First-principles data

## ScGaAlN₃ [Cmc2₁, orthorhombic]
HSE06 hybrid DFT results
calculated maximum gap around the Fermi energy: 4.251 eV
calculated ε(lowest unoccupied) − ε(highest occupied): 4.251 eV

## Pb₇S₅Se₂ [R-3m, rhombohedral], neutral S vacancy (site 3 of 3), 42-site supercell
HISS results
calculated maximum gap around the Fermi energy: 0.581 eV
calculated ε(lowest unoccupied) − ε(highest occupied): 0.581 eV

## InAl₃As₂Sb₂ [Cm, monoclinic], Hg on the In site, 1 out of 4
PBEsol+D3 results
calculated maximum gap around the Fermi energy: 0.399 eV
calculated ε(lowest unoccupied) − ε(highest occupied): 0.000 eV

## RbLi₂F₃ [I4/mmm, tetragonal]
DFT (PBEsol) results
calculated maximum gap around the Fermi energy: 7.116 eV
calculated ε(lowest unoccupied) − ε(highest occupied): 7.116 eV